Relaxed structures from a DFT study of K on Al's site in In3AlAs4 (P-43m)

They can include metastable forms and reference structures, such as a clean host or a free molecule. Learned potentials proposed many of the starting structures, and made any amorphous part.

A periodic cell (Al11As48In36K, charge -1, atomic moments summing to 0.5 μB), relaxed in r2SCAN+rVV10:
96
Lattice="5.9727 11.9455 5.9727 5.9727 5.9727 -11.9455 -5.9727 11.9455 -5.9727" pbc="T T T"
K 0.551 18.341 -17.298
As 2.187 20.136 -15.724
In 2.965 11.976 -14.937
In 3.006 23.928 -14.902
In 3.158 17.898 -14.753
As 4.545 13.374 -13.362
As 1.394 16.487 -13.407
As 4.55 25.35 -13.355
As 4.667 19.392 -13.237
In 2.979 14.951 -11.959
Al 5.981 11.94 -11.925
Al 0.022 11.961 -11.93
Al 0.008 17.934 -11.948
Al 6.044 17.915 -11.859
In 2.995 20.939 -11.905
Al 5.978 23.924 -11.928
As 4.524 10.495 -10.537
As 1.444 13.393 -10.506
As 7.402 13.373 -10.503
As -1.427 16.502 -10.517
As 4.551 16.484 -10.511
As 1.43 19.358 -10.511
As 7.429 19.366 -10.471
As 4.553 22.498 -10.487
As 7.395 25.363 -10.51
In 0.017 8.948 -8.966
In 2.99 11.94 -8.957
In -0.013 14.928 -8.955
In 3.004 17.928 -8.961
In 5.852 26.863 -8.979
In 5.972 14.931 -8.934
In 8.987 17.955 -8.917
In 5.982 20.928 -8.94
In 2.982 23.911 -8.921
In 5.92 9.142 -8.778
As 4.524 7.379 -7.424
As 1.417 10.527 -7.39
As -1.457 13.352 -7.414
As 4.531 13.374 -7.381
As 1.44 16.488 -7.419
As 7.403 16.486 -7.397
As 10.521 19.323 -7.385
As 4.558 19.352 -7.398
As 1.426 22.465 -7.381
As 7.394 22.506 -7.394
As 7.414 10.657 -7.26
As 4.538 25.309 -7.338
In 8.949 20.869 -6.069
In 2.977 8.95 -5.978
Al -0.012 11.96 -5.957
In 2.984 14.945 -5.961
In -2.82 15.108 -6.022
Al 5.988 17.916 -5.964
Al 0.093 17.984 -6
In 3.036 20.943 -5.969
In 2.967 2.978 -5.94
Al -0.005 5.989 -5.933
Al 5.925 12.006 -5.865
In 8.906 14.898 -5.926
As -1.469 10.514 -4.568
As 1.493 19.369 -4.567
As 1.426 7.419 -4.516
As 4.508 10.51 -4.52
As 1.421 13.386 -4.529
As 7.353 13.388 -4.46
As 10.412 16.419 -4.532
As 4.551 16.494 -4.532
As -1.305 16.626 -4.523
As 7.416 19.347 -4.545
As 4.605 22.479 -4.548
In 2.979 5.968 -2.971
In -0.023 8.979 -2.981
In 5.971 8.972 -2.976
In 2.968 11.954 -2.956
In 0.024 14.966 -2.966
In 8.92 17.826 -2.998
In 3.01 17.939 -2.976
In 0.039 20.889 -3.009
In 2.958 23.803 -3.007
In 5.959 14.971 -2.92
As 1.418 22.419 -1.495
As 1.396 4.524 -1.439
As 4.55 7.403 -1.427
As 1.421 10.512 -1.405
As 4.529 13.378 -1.4
As 1.444 16.523 -1.408
As 4.59 19.338 -1.419
As 7.378 16.507 -1.349
In 2.95 20.898 -0.107
In 3 8.96 0.016
Al 5.967 11.945 0.028
In 2.987 14.954 0.025
As 4.537 10.516 1.446
As 4.533 16.532 1.437
As 7.386 13.375 1.457
In 5.864 14.898 2.989

A periodic cell (Al11As48In36K, charge +1, atomic moments summing to 0.5 μB), relaxed in r2SCAN+rVV10:
96
Lattice="5.9727 11.9455 5.9727 5.9727 5.9727 -11.9455 -5.9727 11.9455 -5.9727" pbc="T T T"
As 2.411 19.818 -15.494
In 2.891 17.347 -15.014
As 4.237 19.64 -13.675
As 4.559 25.395 -13.354
As 4.559 13.281 -13.349
As 1.318 16.301 -13.29
Al 5.791 17.861 -12.121
Al 5.995 11.86 -11.913
In 2.977 14.803 -11.907
Al -0.005 17.913 -11.925
In 2.917 21.067 -11.875
Al 5.967 23.937 -11.945
K 6.211 7.148 -11.668
As 7.158 19.392 -10.754
As 4.469 16.496 -10.579
As 4.648 10.35 -10.474
As 1.454 13.266 -10.46
As 7.368 13.389 -10.542
As -1.404 16.434 -10.508
As 1.41 19.388 -10.542
As 4.545 22.534 -10.483
As 7.393 25.346 -10.515
In 8.696 17.863 -9.217
In 5.936 14.953 -8.991
In 2.96 17.949 -8.991
In 5.935 20.911 -8.971
In 2.916 23.927 -8.954
In 8.932 23.895 -8.975
In 5.804 26.842 -9.033
In 3.034 11.823 -8.928
In 8.973 12.07 -8.941
In 0.024 14.882 -8.946
In 6.075 9.05 -8.619
As 10.028 19.657 -7.88
As 4.526 7.34 -7.401
As 1.427 10.459 -7.365
As -1.436 13.313 -7.412
As 4.485 13.416 -7.435
As 1.399 16.535 -7.432
As 7.372 16.488 -7.43
As 4.523 19.353 -7.423
As 1.392 22.465 -7.409
As 7.361 22.489 -7.417
As 4.504 25.291 -7.385
As 7.401 10.781 -7.26
Al 0.011 11.941 -5.968
In 2.944 14.976 -6.005
Al 5.954 17.925 -6.004
Al 0.07 18.082 -6.038
In 3.015 20.96 -5.993
Al 5.951 23.899 -5.968
In 2.991 8.906 -5.939
Al 5.898 12.111 -5.894
In -2.66 15.014 -5.859
In 8.995 15.014 -5.923
In 8.846 20.926 -5.925
As -1.356 10.333 -4.644
As 4.506 10.56 -4.566
As 1.396 13.417 -4.555
As 4.53 16.495 -4.574
As 10.596 16.583 -4.628
As 1.451 19.453 -4.557
As 1.473 7.293 -4.508
As 7.38 13.48 -4.514
As -1.296 16.748 -4.538
As 7.387 19.292 -4.518
As 4.578 22.468 -4.544
In 0.026 8.831 -2.987
In 5.933 9 -3.021
In 2.947 11.977 -3.009
In 5.946 14.989 -2.951
In 0.066 15.096 -3.047
In 8.974 17.786 -3.025
In 2.986 17.956 -3.049
In 5.97 20.883 -2.991
In 2.94 23.761 -2.961
In 3.004 5.848 -2.927
In 0.043 20.992 -2.944
As 4.501 7.441 -1.479
As 1.359 10.524 -1.499
As 4.543 19.325 -1.454
As 4.516 13.379 -1.445
As 7.389 16.501 -1.385
As 1.458 16.562 -1.419
As 1.46 4.373 -1.313
As 1.326 22.568 -1.34
In 2.895 20.882 -0.157
In 2.945 8.98 -0.031
Al 5.935 11.953 -0.014
In 2.97 14.938 -0.031
In 8.942 14.915 0.006
Al 5.961 17.929 -0.01
As 4.508 10.516 1.402
As 7.42 13.319 1.423
As 4.517 16.517 1.401
In 6.01 14.949 2.884

A periodic cell (Al11As48In36K, charge -2), relaxed in r2SCAN+rVV10:
96
Lattice="5.9727 11.9455 5.9727 5.9727 5.9727 -11.9455 -5.9727 11.9455 -5.9727" pbc="T T T"
K 0.571 18.483 -17.177
In 2.989 11.985 -14.927
As 1.422 16.5 -13.41
In 2.997 14.963 -11.964
Al 0.031 17.944 -11.956
In 3.017 20.945 -11.981
Al 0.052 11.965 -11.909
In -2.975 14.92 -11.901
As 4.543 10.508 -10.522
As 1.466 13.414 -10.494
As -1.403 16.516 -10.515
As 4.577 16.479 -10.497
As 1.457 19.383 -10.534
As 4.564 22.488 -10.494
As 7.467 19.363 -10.443
In 0.047 8.944 -8.951
In 3.014 11.953 -8.95
In 3.035 17.954 -8.978
In 0.029 20.94 -8.962
In 5.883 26.874 -8.97
In 0.002 14.944 -8.938
In 6.002 14.925 -8.922
In 6.006 20.931 -8.934
In 3.015 23.913 -8.918
In 5.997 9.12 -8.817
As 4.556 7.397 -7.432
As 1.44 10.543 -7.388
As -1.435 13.37 -7.4
As 4.542 13.398 -7.362
As 1.475 16.523 -7.43
As 7.435 16.484 -7.382
As 4.591 19.354 -7.385
As 1.458 22.473 -7.376
As 7.42 22.51 -7.383
As 4.573 25.31 -7.33
As 7.379 10.699 -7.236
In 8.988 20.875 -6.059
In 3.008 8.959 -5.987
In -2.863 15.061 -5.973
Al 0.145 18.028 -6
In 3.076 20.953 -5.956
Al 0.023 5.999 -5.914
Al 0.006 11.971 -5.944
In 8.944 14.889 -5.912
In 2.99 14.969 -5.947
Al 6.017 17.914 -5.947
Al 5.931 12.041 -5.832
As -1.27 16.656 -4.595
As 1.459 7.436 -4.51
As -1.44 10.525 -4.547
As 4.509 10.535 -4.506
As 1.421 13.412 -4.517
As 10.46 16.434 -4.549
As 4.568 16.506 -4.51
As 1.526 19.412 -4.539
As 7.448 19.351 -4.539
As 4.628 22.489 -4.523
As 7.373 13.414 -4.431
As -3.59 14.337 -3.604
In 3.009 5.98 -2.965
In 0.004 8.99 -2.97
In -0.045 14.973 -2.969
In 8.964 17.825 -2.994
In -2.945 17.897 -2.966
In 3.02 17.946 -2.952
In 2.981 23.802 -2.964
In 2.976 11.981 -2.939
In 5.983 14.988 -2.887
In 0.079 20.914 -2.942
In -2.836 11.974 -2.848
As 1.428 4.538 -1.443
As -1.402 7.41 -1.41
As 4.592 7.427 -1.434
As 1.462 10.51 -1.388
As 4.562 13.379 -1.374
As 1.444 16.51 -1.414
As 4.609 19.348 -1.397
As -1.405 19.356 -1.408
As 1.413 22.487 -1.412
As -1.262 13.361 -1.266
As 7.414 16.524 -1.334
In 2.976 20.925 -0.084
Al 0.027 5.966 0.02
In 3.039 8.953 0.034
In 2.999 14.955 0.034
Al 0.032 17.946 0.031
Al 0.117 11.93 0.117
Al 6.002 11.94 0.053
As 1.455 7.395 1.448
As 4.551 16.535 1.444
As 1.446 19.397 1.439
As 4.572 10.513 1.475
As 7.418 13.377 1.474
In 5.895 14.908 3
In 3.054 11.984 3.055
As 4.598 13.346 4.58

A periodic cell (Al11As48In36K, charge -1, atomic moments summing to 0.5 μB), relaxed in r2SCAN+rVV10:
96
Lattice="5.9727 11.9455 5.9727 5.9727 5.9727 -11.9455 -5.9727 11.9455 -5.9727" pbc="T T T"
K 0.499 18.27 -17.14
In 2.966 11.988 -14.917
In 3.018 23.937 -14.897
As 4.559 13.378 -13.351
As 1.404 16.492 -13.413
As 4.564 25.351 -13.341
As 4.684 19.394 -13.217
In 2.986 14.954 -11.962
Al 5.992 11.937 -11.915
Al 0.03 11.952 -11.899
Al 0.014 17.93 -11.947
In 3.007 20.94 -11.89
Al 5.986 23.918 -11.908
Al 6.052 17.911 -11.839
As 4.525 10.507 -10.525
As 1.452 13.407 -10.499
As 7.405 13.381 -10.498
As -1.422 16.512 -10.505
As 4.546 16.486 -10.498
As 1.43 19.359 -10.509
As 4.561 22.501 -10.462
As 7.404 25.369 -10.505
As 7.434 19.364 -10.45
In 0.023 8.943 -8.95
In 3.002 11.955 -8.951
In 3.01 17.939 -8.95
In 5.86 26.844 -8.958
In 0.001 14.938 -8.944
In 5.975 14.933 -8.927
In 9.01 17.968 -8.891
In 0.004 20.916 -8.936
In 5.992 20.927 -8.917
In 2.99 23.917 -8.901
In 5.937 9.153 -8.775
As 4.537 7.378 -7.431
As 1.429 10.534 -7.391
As -1.437 13.355 -7.411
As 4.544 13.375 -7.365
As 1.454 16.498 -7.407
As 7.412 16.488 -7.394
As 4.569 19.349 -7.379
As 1.434 22.465 -7.37
As 7.407 22.508 -7.371
As 7.429 10.662 -7.251
As 4.549 25.304 -7.308
In 8.973 20.863 -6.062
In 2.983 8.938 -5.984
In -2.825 15.1 -6.035
Al 0.101 17.981 -5.975
In 3.04 20.936 -5.956
In 2.974 2.981 -5.922
Al -0.01 5.988 -5.901
Al -0.002 11.954 -5.948
In 2.994 14.945 -5.949
In 8.877 14.86 -5.93
Al 5.998 17.907 -5.948
Al 5.921 11.985 -5.846
As 1.432 7.427 -4.508
As -1.455 10.517 -4.55
As 4.495 10.498 -4.504
As 1.424 13.387 -4.524
As 10.35 16.358 -4.493
As 4.552 16.499 -4.514
As -1.311 16.612 -4.516
As 1.489 19.381 -4.54
As 7.42 19.355 -4.543
As 4.599 22.475 -4.526
As 7.335 13.372 -4.439
As -3.774 14.164 -3.793
In 2.99 5.986 -2.96
In -0.011 8.985 -2.966
In 0.031 14.965 -2.953
In 8.9 17.827 -2.979
In 3.017 17.949 -2.957
In 0.058 20.915 -2.966
In 2.962 23.812 -2.986
In 2.973 11.961 -2.944
In 5.957 14.971 -2.898
In -2.792 11.937 -2.794
As 1.407 4.54 -1.448
As 4.566 7.407 -1.406
As 1.433 10.517 -1.391
As 4.539 13.373 -1.378
As 1.454 16.526 -1.395
As 4.592 19.346 -1.391
As 1.413 22.474 -1.448
As 7.372 16.511 -1.325
In 2.955 20.919 -0.093
In 3.014 8.964 0.031
Al 5.977 11.937 0.048
In 2.988 14.946 0.04
As 4.546 10.518 1.472
As 7.391 13.379 1.469
As 4.525 16.53 1.461
In 5.871 14.898 3.006
As 4.601 13.329 4.601

A periodic cell (Al5As24In18K, charge -1, atomic moments summing to 0.5 μB), relaxed in r2SCAN+rVV10 with forces of up to 0.13 eV/Å left:
48
Lattice="-5.9727 -5.9727 5.9727 -5.9727 5.9727 5.9727 -5.9727 0 -11.9455" pbc="T T T"
As -7.222 1.371 -7.37
K -11.718 4.905 -6.196
Al -5.892 -0.098 -5.959
In -9.029 -2.968 -5.9
In -8.775 2.918 -5.931
As -10.613 -4.56 -4.607
As -10.523 1.514 -4.556
As -7.42 -1.411 -4.539
As -4.57 1.432 -4.54
In -11.936 -2.948 -3.061
In -8.998 0.031 -2.998
In -2.964 0.145 -2.926
In -11.969 2.918 -2.848
As -4.528 -1.47 -1.513
As -7.397 1.407 -1.451
As -10.532 -1.419 -1.44
As -10.446 4.517 -1.447
As -13.444 1.389 -1.335
Al -5.997 -0.117 -0.099
In -8.991 -2.981 0.005
Al -11.956 -0.035 0.016
In -8.931 2.958 -0.003
As -4.614 1.371 1.235
As -7.441 -1.414 1.424
As -10.532 1.429 1.405
As -7.477 4.593 1.43
As -13.387 -1.38 1.498
As -1.901 -1.727 1.88
In -6.024 2.93 2.803
In -11.975 2.97 2.948
In -11.946 -2.969 3.003
In -8.98 0.033 2.993
In -14.994 0.151 2.961
In -6.079 -2.955 3.054
In -3.089 0.292 3.061
As -3.725 3.654 3.72
As -4.524 -1.383 4.513
As -7.412 1.499 4.525
As -7.351 -4.56 4.642
As -10.522 -1.405 4.558
As -13.379 1.454 4.561
Al -5.922 0.067 5.904
In -8.913 -2.953 5.954
Al -11.985 -0.019 5.974
In -9.11 2.894 5.988
As -7.33 -1.316 7.305
As -10.639 1.393 7.475
In -8.941 0.009 8.924

A periodic cell (Al11As48In36K, charge +1, atomic moments summing to 0.5 μB), relaxed in r2SCAN+rVV10:
96
Lattice="5.9727 11.9455 5.9727 5.9727 5.9727 -11.9455 -5.9727 11.9455 -5.9727" pbc="T T T"
In 0.579 15.02 -14.988
In 3.033 11.929 -14.856
In 3.005 23.882 -14.906
As 1.623 16.602 -13.27
Al 0 12.08 -11.999
In 2.971 20.895 -11.951
In 2.907 9.09 -11.877
Al 5.99 11.936 -11.925
In 3.113 14.947 -11.864
Al 0 17.899 -11.91
Al 5.953 17.899 -11.938
Al 5.958 23.863 -11.904
As 4.567 10.527 -10.479
As 1.415 13.442 -10.547
As 7.414 13.366 -10.486
As -1.454 16.488 -10.505
As 1.442 19.333 -10.495
As 7.334 19.349 -10.512
As 4.502 22.459 -10.487
As 4.62 16.502 -10.402
As 4.083 27.441 -9.498
In 6.107 8.915 -9.026
In 0.066 9.01 -9.049
In 2.972 11.966 -8.983
In 8.89 17.854 -9.019
In -0.018 20.873 -8.951
In 2.823 23.801 -8.987
In -2.996 11.867 -8.858
In -0.026 14.934 -8.936
In 6.063 14.915 -8.859
In 3 17.925 -8.908
In 5.923 20.89 -8.933
In 2.883 5.87 -8.607
As 4.256 25.593 -7.676
As 4.615 7.398 -7.406
As 1.441 10.529 -7.419
As 7.383 10.518 -7.393
As -1.423 13.371 -7.382
As 4.512 13.382 -7.409
As 1.421 16.486 -7.399
As 7.308 22.533 -7.416
As 4.591 19.311 -7.328
As 1.388 22.404 -7.339
As 7.544 16.436 -7.239
In 2.956 8.897 -6.01
Al 5.822 11.827 -6.014
Al 0.004 11.941 -5.969
In 2.972 14.931 -5.962
Al -0.008 17.897 -5.968
In 2.858 3.026 -5.877
Al -0.141 6.078 -5.933
In -2.997 14.866 -5.888
Al 6.024 17.873 -5.9
In 3.004 20.874 -5.938
In 8.869 14.585 -5.824
K 10.762 17.641 -5.662
As -4.629 13.269 -4.659
As 4.54 22.558 -4.617
As 1.391 7.402 -4.541
As 4.463 10.435 -4.529
As -1.442 10.54 -4.547
As 7.14 13.209 -4.508
As 1.424 13.376 -4.535
As -1.426 16.486 -4.532
As 4.519 16.489 -4.519
As 7.53 19.25 -4.488
As 1.41 19.329 -4.548
In 0.123 3.114 -3.078
In -2.955 12.106 -3.059
In 2.973 5.989 -2.974
In -0.008 8.996 -2.989
In 2.955 11.927 -2.979
In 0.017 14.948 -2.972
In 2.969 17.938 -2.967
In 5.876 14.906 -2.939
In 0.119 20.933 -2.932
As 4.549 19.437 -1.519
As 1.479 4.548 -1.381
As -1.383 7.411 -1.401
As 4.539 7.389 -1.413
As 1.42 10.508 -1.399
As 4.501 13.329 -1.379
As -1.398 13.397 -1.404
As 1.437 16.498 -1.396
As -1.38 19.339 -1.407
As 7.166 16.465 -1.256
As 1.324 22.57 -1.336
In 2.999 21.009 -0.133
In 2.988 8.94 0.017
Al 5.94 11.92 0.048
In 2.964 14.911 0.036
As 1.6 19.273 1.338
As 4.498 16.524 1.423
As 4.551 10.465 1.471
As 7.411 13.3 1.484
As 4.193 13.814 4.138

A periodic cell (Al5As24In18K, charge +1, atomic moments summing to 0.5 μB), relaxed in r2SCAN+rVV10 with forces of up to 0.15 eV/Å left:
48
Lattice="-5.9727 -5.9727 5.9727 -5.9727 5.9727 5.9727 -5.9727 0 -11.9455" pbc="T T T"
As -7.403 1.387 -7.485
As -10.599 4.603 -7.28
In -8.802 -2.93 -6.089
Al -5.961 -0.002 -6.059
In -8.967 2.988 -6.09
As -4.563 1.416 -4.652
As -7.324 -1.41 -4.573
As -10.458 1.383 -4.622
As -10.104 -4.243 -4.245
As -13.827 3.985 -4.072
In -3.07 -0.114 -3.152
In -8.938 -0.031 -3.039
In -11.953 -2.918 -2.929
In -14.978 -0.129 -2.917
In -11.802 2.818 -2.931
As -7.39 1.425 -1.51
As -4.518 -1.453 -1.44
As -10.492 -1.381 -1.416
As -13.351 1.326 -1.439
As -10.483 4.503 -1.445
Al -5.97 0.029 -0.087
In -8.952 -2.979 -0.029
In -8.934 2.922 -0.019
Al -11.934 -0.018 0.054
K -0.641 0.402 0.422
As -7.386 -1.372 1.324
As -13.347 -1.513 1.381
As -10.493 1.41 1.43
As -4.53 1.405 1.389
As -7.373 4.459 1.408
In -5.884 -2.908 2.799
In -11.904 -3.022 2.941
In -14.795 -0.128 3.033
In -8.92 -0.016 2.961
In -11.914 2.971 2.96
In -5.856 3.018 3.016
In -3.145 -0.022 3.088
As -7.857 -4.096 4.004
As -10.587 -1.361 4.484
As -7.352 1.41 4.488
As -13.359 1.454 4.538
As -4.641 -1.499 4.617
In -9.041 2.803 5.887
In -9.088 -2.869 5.967
Al -12.014 -0.017 5.963
Al -6.028 -0.011 6.001
As -7.428 -1.459 7.405
As -10.537 1.289 7.41

A periodic cell (Al11As48In36K, charge +1, atomic moments summing to 0.5 μB), relaxed in r2SCAN+rVV10:
96
Lattice="5.9727 11.9455 5.9727 5.9727 5.9727 -11.9455 -5.9727 11.9455 -5.9727" pbc="T T T"
In 2.984 11.951 -14.928
In 0.084 14.786 -14.847
As 1.449 16.471 -13.385
Al 0.009 17.889 -11.955
In 2.86 9.088 -11.95
Al -0.047 11.946 -11.883
In 3.009 14.907 -11.948
In 2.989 20.887 -11.95
K 5.347 6.42 -11.491
As 4.549 10.499 -10.526
As 1.443 13.366 -10.528
As -1.421 16.475 -10.526
As 4.548 16.477 -10.522
As 1.426 19.333 -10.539
As 4.534 22.455 -10.518
In 2.99 11.942 -8.959
In 0.017 14.917 -8.971
In 5.969 14.904 -8.973
In 2.992 17.911 -8.976
In 0.003 20.887 -8.972
In 5.958 20.886 -8.968
In 2.975 23.87 -8.956
In 5.98 9.034 -8.881
As 4.56 7.377 -7.422
As 1.439 10.507 -7.415
As 7.435 10.572 -7.362
As -1.402 13.335 -7.438
As 4.546 13.363 -7.402
As 1.437 16.489 -7.42
As 7.412 16.465 -7.416
As 4.558 19.324 -7.406
As 1.428 22.436 -7.406
As 7.3 22.543 -7.432
As 4.512 25.266 -7.349
In -2.846 14.996 -6.051
In 2.979 8.934 -5.989
Al 0.015 11.934 -5.973
Al 5.916 11.91 -5.956
In 8.871 14.773 -6.043
In 2.986 14.928 -5.987
Al 0.05 17.942 -5.986
Al 5.98 17.89 -5.984
In 3.012 20.896 -5.978
In 2.987 26.86 -5.96
As 1.43 7.385 -4.558
As -1.41 10.471 -4.579
As 1.438 13.369 -4.558
As 4.548 16.479 -4.554
As 7.428 19.321 -4.564
As 1.447 19.368 -4.551
As 4.511 10.48 -4.542
As 7.324 13.307 -4.526
As -1.36 16.536 -4.547
As 4.527 22.447 -4.514
As -4.15 13.693 -4.241
As 10.093 15.992 -4.114
In 0.095 3.072 -3.134
In 3.006 5.972 -3.006
In 0.016 8.937 -2.996
In 2.974 11.931 -2.989
In 0.02 14.924 -3.001
In 5.947 14.916 -2.982
In -2.966 17.924 -3.014
In 2.998 17.926 -3.005
In 5.986 20.896 -3.002
In -2.87 11.868 -2.937
In 8.838 17.902 -2.86
In 0.102 20.948 -2.93
In 2.934 23.799 -2.915
As -1.385 19.329 -1.459
As 4.539 19.369 -1.457
As 1.453 4.535 -1.447
As -1.41 7.382 -1.434
As 4.564 7.384 -1.443
As 1.435 10.493 -1.433
As 4.539 13.346 -1.429
As -1.383 13.383 -1.408
As 1.44 16.493 -1.449
As 7.308 16.45 -1.342
As 1.324 22.564 -1.314
In 2.942 20.953 -0.095
Al 0.014 5.949 -0.014
In 3.003 8.928 -0.018
Al -0.001 11.912 -0.018
Al 5.973 11.922 -0.005
In 2.985 14.919 -0.027
Al 0.002 17.892 0
Al 5.92 17.965 0.002
As 1.428 7.386 1.409
As 4.577 10.46 1.418
As 7.432 13.32 1.421
As 1.38 13.382 1.37
As 4.505 16.528 1.384
As 1.461 19.333 1.383
In 2.91 11.852 2.848
As 4.12 13.808 4.049

A periodic cell (Al5As24In18K, charge +2), relaxed in HSE06 with forces of up to 0.12 eV/Å left:
48
Lattice="-5.9727 -5.9727 5.9727 -5.9727 5.9727 5.9727 -5.9727 0 -11.9455" pbc="T T T"
In -8.866 -0.289 -8.936
As -7.286 1.306 -7.402
As -10.563 -1.618 -7.322
In -9.009 2.86 -6.161
In -8.684 -2.906 -5.914
Al -5.743 0.048 -5.92
As -10.521 1.397 -4.575
As -13.266 4.522 -4.647
As -7.233 -1.257 -4.521
As -9.596 -4.114 -3.638
In -5.963 -2.933 -3.003
In -8.955 0.032 -3.025
In -12.085 2.886 -3.045
In -11.894 -2.922 -2.791
In -2.895 -0.589 -2.835
As -7.792 -4.308 -1.726
As -13.503 1.328 -1.491
As -7.361 1.421 -1.494
As -10.564 -1.226 -1.374
As -10.576 4.351 -1.357
As -4.601 -1.613 -1.24
In -8.958 -2.704 -0.001
Al -12.028 0.112 0.036
Al -5.894 0.114 -0.036
In -8.957 2.82 0
As -13.322 -1.607 1.246
As -7.362 -1.217 1.375
As -7.351 4.361 1.359
As -4.415 1.329 1.49
As -10.559 1.422 1.49
As -10.124 -4.315 1.721
In -6.023 -2.917 2.781
In -15.035 -0.594 2.841
In -11.953 -2.939 2.996
In -8.976 0.03 3.03
In -5.838 2.892 3.036
As -8.319 -4.111 3.635
As -10.687 -1.268 4.527
As -7.396 1.396 4.568
As -4.654 4.522 4.642
In -9.227 -2.911 5.914
Al -12.182 0.047 5.913
K -5.966 -4.828 5.967
Al -5.974 -0.057 5.97
In -8.905 2.855 6.157
As -7.356 -1.615 7.322
As -10.637 1.305 7.394
In -9.056 -0.285 8.932

A periodic cell (Al5As24In18K, charge +1, net moment 1 μB), relaxed in HSE06 with forces of up to 0.11 eV/Å left:
48
Lattice="-5.9727 -5.9727 5.9727 -5.9727 5.9727 5.9727 -5.9727 0 -11.9455" pbc="T T T"
As -7.438 1.348 -7.536
As -10.497 -1.595 -7.286
In -9.052 2.919 -6.173
Al -5.925 0.09 -6.097
In -8.668 -2.922 -5.878
K -11.74 -4.893 -5.637
As -4.499 1.445 -4.654
As -7.259 -1.236 -4.55
As -10.539 1.415 -4.59
As -13.286 -1.549 -4.529
As -9.531 -4.099 -3.548
In -3.096 -0.14 -3.122
In -12.128 2.861 -3.056
In -5.915 -2.849 -3.011
In -8.974 0.043 -3.034
In -5.943 2.891 -3.032
In -11.865 -2.878 -2.707
As -7.699 -4.305 -1.733
As -13.506 1.306 -1.455
As -7.4 1.412 -1.461
As -4.496 -1.455 -1.366
As -10.652 4.328 -1.389
As -10.501 -1.217 -1.302
In -8.966 -2.833 0.042
Al -5.944 0.04 -0.037
In -8.98 2.872 0.014
Al -12.025 0.092 0.074
As -13.328 -1.625 1.289
As -7.343 -1.367 1.428
As -7.426 4.455 1.389
As -4.53 1.349 1.487
As -10.553 1.427 1.513
In -5.885 -2.987 2.884
In -15.047 -0.607 2.875
In -2.987 -0.26 2.937
In -8.959 -0.024 3.005
In -5.919 2.954 3.022
As -7.857 -4.19 4.095
As -10.595 -1.431 4.492
As -7.398 1.377 4.537
As -4.7 4.577 4.615
Al -12.104 -0.066 5.866
Al -5.973 -0.056 5.964
In -8.919 2.906 6.028
In -9.094 -2.946 6.05
As -10.595 1.317 7.292
As -7.354 4.498 7.305
In -9.077 -0.238 8.925

A periodic cell (Al5As24In18K, net moment 2 μB), relaxed in HSE06:
48
Lattice="-5.9727 -5.9727 5.9727 -5.9727 5.9727 5.9727 -5.9727 0 -11.9455" pbc="T T T"
In -9.031 0.009 -8.805
As -7.338 1.434 -7.448
As -10.527 -1.471 -7.284
As -10.528 4.555 -7.316
Al -5.978 -0.039 -6.04
In -8.919 2.993 -6.05
In -8.936 -3.06 -5.864
Al -11.965 -0.002 -5.927
As -4.588 1.457 -4.66
As -10.539 -4.617 -4.589
As -10.434 1.403 -4.574
As -13.329 -1.449 -4.493
As -7.338 -1.449 -4.547
As -13.802 3.954 -3.982
In -3.065 -0.046 -3.188
In -11.783 -3.015 -3.012
In -8.902 -0.03 -3.008
In -14.912 -0.119 -2.893
In -11.764 2.812 -2.84
As -7.354 1.442 -1.482
As -10.493 -1.385 -1.424
As -4.443 -1.44 -1.433
As -13.369 1.367 -1.363
As -10.425 4.542 -1.433
Al -5.921 0.03 -0.085
K -1.008 0.021 -0.052
In -8.936 -2.95 -0.039
In -8.906 2.956 -0.003
Al -11.931 -0.027 0.052
As -7.353 -1.363 1.339
As -13.374 -1.446 1.435
As -10.467 1.421 1.431
As -4.457 1.383 1.378
As -7.337 4.477 1.44
In -5.815 -2.855 2.848
In -14.922 0.063 2.937
In -11.917 -2.971 2.951
In -8.894 0.004 2.969
In -11.882 2.978 2.986
In -5.777 2.992 3.001
As -7.921 -3.93 3.92
As -10.568 -1.335 4.504
As -7.316 1.427 4.497
As -13.367 1.463 4.528
In -9.011 2.783 5.939
In -9.044 -2.804 6.011
Al -12.017 0.018 5.967
As -10.526 1.298 7.448

A periodic cell (Al5As24In18K, charge -1, net moment 1 μB), relaxed in HSE06:
48
Lattice="-5.9727 -5.9727 5.9727 -5.9727 5.9727 5.9727 -5.9727 0 -11.9455" pbc="T T T"
As -7.434 1.341 -7.513
Al -5.923 0.055 -6.066
In -9.023 2.915 -6.13
In -8.813 -2.842 -6.046
K -11.534 -5.395 -5.485
As -7.303 -1.318 -4.567
As -10.546 1.415 -4.573
As -4.556 1.468 -4.626
As -9.773 -3.818 -3.793
In -3.047 -0.003 -3.076
In -5.988 -2.959 -2.973
In -8.99 0.006 -3.032
In -12.102 2.896 -3.034
In -6.002 2.976 -3.033
In -12.024 -2.829 -2.836
As -7.426 1.423 -1.48
As -10.579 4.469 -1.499
As -4.532 -1.448 -1.448
As -13.448 1.33 -1.416
As -10.531 -1.306 -1.337
Al -5.964 0.01 -0.065
In -8.946 -2.946 -0.019
In -8.994 2.958 -0.042
Al -11.992 0.051 0.095
As -13.443 -1.493 1.368
As -7.396 -1.379 1.375
As -4.533 1.382 1.373
As -7.447 4.477 1.415
As -10.532 1.455 1.47
In -6.087 -3.035 2.927
In -3.047 -0.178 2.9
In -5.953 2.914 2.939
In -8.976 -0.033 2.981
In -14.815 -0.112 3.108
As -7.512 -4.568 4.395
As -4.623 -1.499 4.535
As -10.581 -1.426 4.514
As -7.426 1.397 4.517
As -4.621 4.458 4.501
As -13.321 1.433 4.609
In -8.997 -3.048 5.83
Al -11.954 -0.043 6.029
Al -5.998 -0.026 5.958
In -9.011 2.9 5.99
As -7.423 -1.498 7.329
As -10.539 1.356 7.437
As -7.471 4.422 7.356
In -9.018 -0.176 8.949
